First-principles data

formula  symmetry  functional  Voigt-Reuss-Hill Poisson ratio ν_VRH  speed of sound (longitudinal, polycrystalline) [km s⁻¹]  aggregate shear-wave velocity V_S [km s⁻¹]  Debye temperature derived from elastic moduli [K]
antifluorite Rb2Se  Fm-3m  r2SCAN  0.308  2.759  1.452  137.5
TaWMo2  Cmm2  r2SCAN  0.307  5.439  2.870  377.5